compound & symmetry & system & method & result & measured \\
\hline
CaZnO2 & R3m & - & rigid-ion Morse (force field) & lowest optical phonon at the zone centre (negative if imaginary) 72.81 cm⁻¹ & - \\
HfO₈Si₂Zr & I4̄m2 & +1.2% strain applied along the [100] axis & GGA-PBE & lowest optical phonon at the zone centre (negative if imaginary) 146.3 cm⁻¹; mean electronic relative permittivity 4.040; long-wavelength refractive index (mean over directions) 2.010 & - \\
ClNi₂P & P4̄m2 & +3% (001) biaxial strain, out-of-plane dimension fixed & GGA-PBE & lowest optical phonon at the zone centre (negative if imaginary) 106.5 cm⁻¹ & - \\
cubic barium chloride & Fm3̄m & +1.5% strain applied along the [001] axis & GGA-PBE & lowest optical phonon at the zone centre (negative if imaginary) 112.5 cm⁻¹; mean electronic relative permittivity 2.880; long-wavelength refractive index (mean over directions) 1.697; birefringence (extraordinary less ordinary index) 0.005 & unstrained BaCl2 (α, Pnma): refractive index 1.736 \\